Simulation summary

orthorhombic Pbca (antipolar) ZrO$_2$ doped with Mg at a 3.12% cation-site fraction and O-deficient through 1.56% compensating and 3.12% uncompensated O-site vacancies, no applied stress, one SQS realization with cell contents Zr$_{31}$MgO$_{61}$ by GGA-PBEsol (remark: not checked against measurements) => energy relative to the polar orthorhombic Pca2_1 phase -9.0 meV per formula unit
CH$_3$CHCHC(a) → CH$_3$CCHC(a) + H(a) on the Ir(100) facet by optB88-vdW//rev-vdW-DF2 (remark: the same calculation in rev-vdW-DF2 missed its lab check) => barrier height from the adsorbed reactant to the transition state 0.65 eV
amorphous In-Zn-O with In:Zn = 2:1, Zn atom (neighbours O at 1.94, 1.94, 1.97 and 1.99 Å; nearest metal Zn at 2.94 Å; 3.94 Å from the defect) at an O vacancy (charge +2; the missing O was bonded to 4 In; nearest metals In at 2.4 Å, In at 2.4 Å, In at 2.7 Å, In at 2.9 Å and Zn at 3.6 Å) by r²SCAN ΔSCF (remark: not checked against measurements; a learned potential made the glass; without the cell's charged background, about 0.2 eV higher per unit of positive charge) => zinc 2p core-level binding energy minus its mean value in the film without defects 0.09 eV
amorphous In-Ga-O with In:Ga = 1:2, O atom (bonded to 1 In and 2 Ga at 1.83 to 2.20 Å), no defects, quench #7 by HSE06 on r²SCAN geometries (remark: such values missed their lab check; a learned potential made the glass) => ¹⁷O quadrupolar coupling constant C_Q 5.60 MHz
rutile GeO$_2$, Tc substituting for Ge, charge +1, spin 1, about C2h symmetry, nucleus: O with 1 Tc at 1.91 Å and 2 Ge at 1.91 to 1.95 Å, 1.91 Å from the atom with the most spin, mean of 2 alike by PBEsol on HSE06 geometries (remark: the ground state is unsure) => isotropic hyperfine parameter a for ¹⁷O 0.38 MHz, anisotropic ¹⁷O hyperfine coupling constant b (A∥ = a + 2b) 2.38 MHz, ¹⁷O quadrupole coupling constant 4.19 MHz, spin-up minus spin-down electron count in the atom's Voronoi cell 0.074 electrons
Si-H bond cleavage in Si(OH)$_3$-H by HF in the presence of H$_3$O⁺ in water, associative reaction path, 1 M etchant as a preformed complex, 3 added explicit waters by ωB97M-V/SMD//B3LYP-D4 (remark: this method missed its lab check) => electronic energy of the pre-reaction complex with respect to the separated reactants -43.0 kJ/mol, E$_{el}$(TS1) − E$_{el}$(separated reactants) for Si–F bond formation with H transfer -11.7 kJ/mol, electronic energy change on forming the intermediate adduct from the isolated reactants -28.2 kJ/mol, relative electronic energy of TS2 (Si–H scission with H transfer, separated reactants = 0) 5.4 kJ/mol, E$_{el}$(product complex) − E$_{el}$(separated reactants) -128.2 kJ/mol
excess Au atom in non-crystalline Si$_2$N$_2$O, q = 0, average of the lowest-energy sites of the cells by PBEsol on r²SCAN geometries (remark: not checked against measurements; a learned potential made the glass; charge or spin leaves the guest in some cells) => E$_{sol}$ (ref. bulk Au) 2.52 eV, E$_{sol}$ (ref. free Au atom) -1.21 eV
wurtzite ZnO(10$\bar{1}$0) fluorinated to 11.9 F/nm², surface Zn atom (bonded to 3 F and O, and to O of the adsorbate; 1.3 Å below the adsorbate-free surface's top heavy atom) beside reacted hexafluoroacetylacetone (enol) (split into C5HF6O2 (on Zn) and H (on O)), adsorbed at an areal density of 0.75/nm² by HSE06 ΔSCF on r²SCAN+rVV10 geometries (remark: its lab check passed, but had no case like this; the surface is metastable, as it has a lower form; other products may be lower) => Zn 2p3/2 binding energy shift relative to the substrate peak 0.42 eV
monoclinic HfO2(010) between W(110) electrodes with 5.6 more O per nm², Hf atom (bonded to 6 O at 1.96 to 2.61 Å; 2.8 Å from the defect's centre; 2.8 Å into the monoclinic HfO2(010) from the electrode's outer plane) at an O vacancy (3.9 Å into the monoclinic HfO2(010) from the electrode's outer plane) in a stack by r²SCAN ΔSCF (remark: atoms' shifts narrowly missed their lab check; one small model of the interface; includes a wider rearrangement of the stack; a final state screened by an electron from the metal, up to 1 eV under the poorly screened one; the oxide's binding energies are probably too high) => ΔE$_B$(Hf 4f) relative to HfF$_4$ vapor (solid referred to the Fermi level, vapor to the vacuum level) -9.39 eV
aqueous scission of the germanium–silicon bond in GeH(OH)$_2$-SiH$_3$ (a molecular model for SiGe) by HF in the presence of H$_3$O⁺, associative reaction path, 1 M etchant as a preformed complex, 3 added explicit waters by LC-ωPBE-D3(BJ)/SMD//B3LYP-D4 (remark: this method missed its lab check; ωB97M-V's barriers for Ge and SiGe are far above those from measured etch rates) => ΔG‡ at 25 °C (maximum rise in G from the reactants or any prior on- or off-path minimum) 184.9 kJ/mol, log10 of the per-bond transition state theory rate in s⁻¹ at 25 °C with 1 M preformed etchant complex -19.6
gas-phase protolysis SiH(N(CH3)2)3 + HCOOH → Si(N(CH3)2)3(OCHO) + H2 by transition-state theory with Eckart tunneling on PW6B95-D3(BJ)//ωB97X-D3(BJ) (remark: the same calculation in ωB97M-V missed its lab check on rates) => log₁₀[k$_∞$(100 °C)/(cm³ molec⁻¹ s⁻¹)] -30.7, log₁₀[k$_∞$(200 °C)/(cm³ molec⁻¹ s⁻¹)] -27.5, log₁₀[k$_∞$(300 °C)/(cm³ molec⁻¹ s⁻¹)] -25.4, log₁₀[k$_∞$(400 °C)/(cm³ molec⁻¹ s⁻¹)] -23.9
reaction Pt(CH3)3(Cp)* → Pt(cyclo[CCHCHCHCH])(CH3)3* + H* on Si-terminated PtSi(011) (axes b < a < c) precovered with 17.7 Pt per nm², cell cross-section 1.58 nm^2 by harmonic transition-state theory on rev-vdW-DF2 (remark: this method missed its lab check on clean surfaces' barriers; the surface itself rearranges; may be too fast, as any rise to the separated fragments isn't counted) => base-10 logarithm of the reactive sticking coefficient at 300 °C 0.0
adsorbate-free Co (0001) facet, Cl atom (in Cl3OW; bonded to W) of reacted WOCl4 (split into Cl3OW (on Co) and Cl (on Co)), adsorbed at an areal density of 1.19/nm² by PBEsol ΔSCF on r²SCAN+rVV10 geometries (remark: not checked against measurements; other products may be lower) => Cl 2p3/2 binding energy shift relative to Cl bonded to W in gas-phase WOCl$_4$ (work function of the adsorbate-free surface added) -2.56 eV
HfO$_2$ (Pca2$_1$), Zr substituting for Hf complexed with a H interstitial, charge state +1, C1 symmetry by PBEsol at r²SCAN's lattice => bond length r(H–O) in the defect centre 0.992 Å, H···O distance from the defect H atom to the nearest acceptor it points toward 1.921 Å
TaCl$_5$* dissociation into TaCl$_4$* and Cl* on Al-terminated Al$_3$Ta(110) with 17.2 preadsorbed H atoms per nm², cell cross-section 1.4 nm^2 by harmonic transition-state theory on r²SCAN+rVV10//rev-vdW-DF2 (remark: the same calculation in rev-vdW-DF2 missed its lab check on clean surfaces' barriers; the surface itself rearranges; the search may have missed a lower arrangement of the layer; may include a further rebuilding of the surface; any barrier to entering the layer is left out; may be too fast, as any rise to the separated fragments isn't counted) => log10 γ (reaction probability per gas-phase collision with the surface, no blocking by the layer, 300 °C) 0.0
hydrogen-passivated Si(100)-2×1 surface with one hydrogen atom on each dimer atom, etch step (*O)(*Si)(*SiH)SiH + HCl(g) → (*O)(*SiH)SiHCl + *SiH (HCl breaking the Si-Si back bond; O inserted in one of its back bonds), supercell cross-section 1.18 nm² by transition-state theory on HSE06-D3(BJ)//r²SCAN+rVV10 (remark: r2SCAN+rVV10 missed its lab check on barriers) => log10 of the rate constant in s⁻¹ for reaction from the adsorbed state at 25 °C -16.8, log10 of the rate constant in s⁻¹ for reaction from the adsorbed state at 250 °C -4.4, log10 of the rate constant in s⁻¹ for reaction from the adsorbed state at 600 °C 2.2
amorphous indium gallium zinc oxide with an atomic ratio of In:Ga:Zn = 1:2:1, O atom (bonded to 1 In, 1 Ga and 1 Zn; 3.31 Å from the defect) at an O vacancy (charge 0; the missing O was bonded to 1 In, 1 Ga and 1 Zn; nearest metals Ga at 1.6 Å, Zn at 1.8 Å, In at 2.5 Å, Zn at 3.2 Å and Ga at 3.3 Å) by LAK on r²SCAN geometries (remark: such values missed their lab check; a learned potential made the glass) => ¹⁷O quadrupolar coupling constant C_Q 5.01 MHz
amorphous indium gallium zinc oxide with an atomic ratio of In:Ga:Zn = 4:1:1, In atom (bonded to 5 O; 3.93 Å from the defect) at an O vacancy (charge +2; the missing O was bonded to 4 In; nearest metals In at 2.0 Å, In at 2.6 Å, In at 2.6 Å, In at 2.7 Å and In at 3.6 Å) by r²SCAN (remark: not checked against measurements; a learned potential made the glass; includes a lasting rearrangement of the glass; without the cell's charged background, about 0.2 eV higher per unit of positive charge; with the core hole its sign may differ) => In 1s BE shift (initial state only) vs. mean In BE of the defect-free film 0.49 eV, change in the atom's initial-state In 1s binding energy on introducing the defect 0.10 eV
WBr5* dissociation to WBr4* + Br* over Si-precovered, Si-terminated tetragonal WSi2(112) (14.5 adatoms/nm²), 1.24 nm² surface supercell by rev-vdW-DF2 (remark: the layer rearranges into a lower form than its reference; the search may have missed a lower arrangement of the layer) => W-Br bond length in the transition state (breaking bond) 3.86 Å, ν$_{imag}$ of the transition state (magnitude, slab frozen) 16 1/cm, Bader charge on the adsorbate in the transition state (net) -1.25 e, zero-point vibrational energy correction to the forward reaction barrier -0.01 eV
amorphous In-Ga-Zn oxide (In:Ga:Zn = 2:1:3), O atom (bonded to 2 In and 2 Zn; 2.66 Å from the defect) at an O vacancy holding two H (charge 0; as two H on metals; the missing O was bonded to 3 In and 1 Zn; nearest metals In at 2.0 Å, Zn at 2.3 Å, In at 2.5 Å, In at 2.5 Å and Zn at 2.6 Å) by r²SCAN (remark: such values missed their lab check; a learned potential made the glass) => ¹⁷O quadrupolar coupling constant C_Q 1.30 MHz, EFG asymmetry parameter η 0.27
amorphous HfO2 on monolayer WSe2, added Cl atom (bonded to 2 Hf at 2.47 to 2.64 Å with an angle of 92°; 0.9 Å into the amorphous HfO2 from the interface) at an O dangling bond (backed by two Hf) with Cl in place of the O (charge 0; 0.9 Å into the amorphous HfO2 from the interface) in a stack by r²SCAN ΔSCF on HSE06+D3(BJ) geometries (remark: atoms' shifts narrowly missed their lab check; one small model of the interface) => Cl 2p3/2 BE with respect to the VBM of monolayer WSe$_2$ (calibrated to one measured peak) 198.19 eV
polar orthorhombic (Pca21) ZrO$_2$ with Se on 3.12% of the anion sites, mechanically free, Zr$_{32}$O$_{62}$Se$_2$ cell, monodomain, long axis as 1, polarization as 3, sign of P taken from the fluorite reference by r²SCAN (remark: not checked against measurements) => elastic constant C$_{11}$ 337 GPa, elastic constant C$_{22}$ 328 GPa, elastic constant C$_{33}$ 328 GPa, elastic constant C$_{23}$ 118 GPa, elastic constant C$_{13}$ 98 GPa, elastic constant C$_{12}$ 146 GPa
isolated Mn adatom at the B-type step (triangular microfacet) on Ag(111) by transition-state theory on RPBE with r²SCAN+rVV10's prefactor (remark: the same calculation in r2SCAN+rVV10 missed its lab check on barriers; the prefactor is assumed, and may be tenfold off; only a scale, as the barrier is under 3 kT) => frequency per pathway of exchange descent at the step edge at 25 °C 2.6e+11 s⁻¹, frequency per pathway of exchange descent at the step edge at 100 °C 3.8e+11 s⁻¹, frequency per pathway of exchange descent at the step edge at 250 °C 5.8e+11 s⁻¹, frequency per pathway of exchange descent at the step edge at 400 °C 7.3e+11 s⁻¹
ordered In$_{0.5}$Ga$_{0.5}$As, recoiling In atom, [-0.48 -0.73 1] kick in CuAu-ordered zinc blende, 144-atom cell, T = 0 K, struck atom bonded to 4 As, 14° from the nearest bond, line passing 0.6 Å from the As atom 2.5 Å ahead by r²SCAN molecular dynamics (remark: not checked against measurements) => total formation energy of the relaxed defects left by a recoil of 10.9 eV 5.09 eV, total formation energy of the relaxed defects left by a recoil of 11.9 eV 5.49 eV